Compound  Space group  Case  Functional  Remark  Result
low-density amorphous structure of InGaZnO₄ at 5.53 grams per cubic centimetre  -  O atom (bonded to 2 Ga and 1 Zn; 3.93 Å from the defect) at interstitial H (charge +1; as a hydroxyl; nearest metals Ga at 2.3 Å, Ga at 2.3 Å, Zn at 2.5 Å, In at 2.9 Å and In at 3.0 Å)  HSE06 on r2SCAN geometries  such values missed their lab check; a learned potential made the glass; includes a lasting rearrangement of the glass  quadrupole coupling C_Q of ¹⁷O 4.84 MHz
O2 Si1  P3₁21  α-quartz structure, in tension along [0001], other stresses relaxed  DFT-PBEsol  -  true tensile stress (at 22.5% tensile strain) 28.6 GPa; true tensile stress (at 25% tensile strain) 33.3 GPa; true tensile stress (at 27.5% tensile strain) 38.2 GPa; true tensile stress (at 30% tensile strain) 43.3 GPa; true tensile stress (at 32.5% tensile strain) 48.5 GPa; true tensile stress (at 35% tensile strain) 53.6 GPa